Task: estimate the WC result for L12-ordered Au3Cu (-2% biaxial strain in the (110) plane) (remark: doubtful: the k-mesh, or the interpolation on it, may be too coarse).
Answer: density of states N(E) averaged over approximately EF ± 0.2 eV 0.295 states/eV per atom and average electron speed at the Fermi level 8.566 10⁵ m/s